First-principles data

compound; space group; case; experimental value; method; computed band gap [eV]
Cd3ZnMg2SeSTe4; Cm; -; -; HSE06; 1.91
Pb6S2Te3Se; C2; -; -; evGW0@r²SCAN; 0.78
AlAg2Y3; P-3m1; (10-10) surface plane, 13.1 Å film; -; HSE06; 0.00
Al2Si2O7; P2_1/c; (010) surface plane, 9.3 Å film; -; MS0; 4.80
PdRb2H4; I4/mmm; -; -; SCAN; 2.92
Ag3GeS4; Pmn2_1; -; -; HSE06; 0.00
Co3Si; Cmcm; (010) surface plane, 3.7 Å film; bulk Co3Si (phase not stated): band gap = 0 eV (metallic, no gap); r2SCAN; 0.00
Cs3La3Te5S; Cm; -; -; HSE06; 2.36